Calculated properties

| Formula | Space group | System | Theory | Remark | Result |
|---|---|---|---|---|---|
| ordered Sn0.25Si0.75 | No. 8 | - | CAM-B3LYP | - | theoretical band gap 3.51 eV |
| Al2Se2Te | No. 109 | - | PET-OMAD-S (machine-learned potential) | - | modulus of rigidity (Hill average) 17.30 GPa; aggregate Young's modulus Y (VRH) 41.91 GPa; elastic constant C11 61.42 GPa; elastic constant C12 5.68 GPa; elastic constant C13 12.03 GPa; elastic constant C33 38.16 GPa |
| BaAs2B2O7 | No. 155 | - | SevenNet-l3i5+D3(BJ) (machine-learned potential) | - | average volume per atom 12.9 Å3/atom |
| pyrochlore Ti2Lu2O7 | No. 227 | P = 3 GPa | HSE06 | - | theoretical direct band gap 4.368 eV |
| BeZn3Se2Te2 | Pmm2 | at 3 GPa | LDA | - | theoretical direct band gap 1.393 eV |
| anatase TiO2 | - | (001) in-plane biaxial strain of -0.8% | LDA | - | strain energy 1.284 meV atom⁻¹; ⟨σ_∥⟩ (tension positive) -2.314 GPa |
| Ti2Zr3Al | No. 123 | - | PET-OMat-S (machine-learned potential) | - | bulk modulus K 91 GPa |
| ordered In0.8Ga0.2P0.4Sb0.6 | No. 160 | - | optB86b-vdW | doubtful: it includes the strain energy of another functional's geometry | heat of formation -0.08 eV per atom |
| Mn5Si | No. 65 | P = 4 GPa | PBEsol | without LO-TO splitting | highest-frequency Γ mode without LO–TO splitting 401 cm⁻¹ |
| ordered Sn0.25Ge0.375Si0.375 | No. 8 | - | r2SCAN+rVV10 | - | average volume per atom 24.2 Å3/atom |
| ZrSrP2O8 | No. 12 | - | PBEsol | - | lowest ω_opt(Γ) (< 0 if imaginary) -41.50 cm⁻¹; average high-frequency dielectric constant 3.111; polarization-averaged long-wavelength refractive index 1.764 |
| GeZr2S3Se3 | No. 156 | +1.5% biaxial strain parallel to (10-10), zero out-of-plane strain | rVV10 | without LO-TO splitting | highest-frequency Γ mode without LO–TO splitting 310 cm⁻¹ |